DFT results

[r²SCAN on HSE06 geometries] 3C-SiC [#216], O–vacancy defect pair (O_C–Va_C), 3C polytype, charge +1, spin 1/2, about Cs symmetry, nucleus: C with 4 Si at 1.86 to 1.91 Å, 1.88 Å from the atom with the most spin, mean of 2 alike (remark: in a test radical the isotropic part was over 25% off the all-electron value): isotropic ¹³C hyperfine coupling a = 13.5 MHz, axial ¹³C hyperfine coupling b (A∥ = a + 2b) = 2.19 MHz